Calculated properties

the reaction CH3CH2C* → CH3CHC* + H* on Rh(211) by r²SCAN+rVV10//rev-vdW-DF2 (remark: the same calculation in rev-vdW-DF2 missed its lab check; the slab's lower magnetic state isn't used) -> transition-state energy relative to the adsorbed reactant 0.56 eV